DFT results

[HSEsol] tetragonal Ir-Zn compound Ir₄Zn₅(110) surface in I4/mmm, 22.5 Å slab: calculated VBM–CBM gap = 0.00 eV
[DFT-HSE06] hexagonal Zr-Cu-Sn compound ZrCu₂Sn in P6₃/mmc, substitutional Ta impurity at the Zr site, sublattice concentration 1/8: DOS within ~0.4 eV of E_F = 0.288 states/eV per atom
[DFT-r2SCAN] tetragonal Ba-Ag compound Ba₂Ag(101) surface in I4/mmm, 11.7 Å slab: DOS within ~0.2 eV of E_F = 1.121 states/eV per atom
[SevenNet-0 (machine-learned potential)] tetragonal La-Ni-In compound LaNi₉In₂(100) surface in P4/mbm, 12.3 Å slab: surface energy σ = 1.47 J m⁻²
[DFT-HSE06] trigonal Y₂CF₂(112̄0) surface in P3̄m1, 5.4 Å slab: surface energy σ = 1.71 J m⁻²
[GAM] rhombohedral ScMoO₂ (scandium molybdenum oxide) in R3̄m, (112̄0)-oriented surface, 10.6 Å slab (remark: doubtful: the cells may differ in a second way, such as a distortion that only some of them made, so their differences needn't come from the stated change): DOS within ~0.2 eV of E_F = 0.445 states/eV per atom
[DFT-HSE06] hexagonal ScSH in P6̄m2: calculated direct band gap = 1.690 eV
[vdW-DF-cx] tetragonal ZrNi₅As (zirconium nickel arsenide) in P4/mmm: DOS within ~0.4 eV of E_F = 0.435 states/eV per atom
[DFT-r2SCAN] tetragonal Sc-Hf-In compound Sc₂HfIn₃ in P4/mmm, neutral antisite Hf on the In sublattice (next to 4 Hf, 4 In and 4 Sc), 24-site supercell: DOS within ~0.4 eV of E_F = 0.818 states/eV per atom
[DFT-PBEsol] Ca-Y-Ga compound Ca₂YGa₆, (101̄0)-cut slab, t_film ≈ 13 Å, surface ∥ parent {11-20}_hex: DOS within ~0.2 eV of E_F = 0.535 states/eV per atom
[rVV10] monoclinic HfPt₃S₈ (hafnium platinum sulfide) in C2/m, 2D sheet, thickness of 2 layers: energy of cleavage = 0.38 J m⁻²
[DFT-r2SCAN] hexagonal WSi2 in P6222, Sn substituting for Si, 16.7% Sn: a-axis length = 4.721 Å, unit-cell edge length c = 6.728 Å, average distance from the dopant site to its 10 nearest neighbors = 2.723 Å, relative change in volume per atom = 8.017 %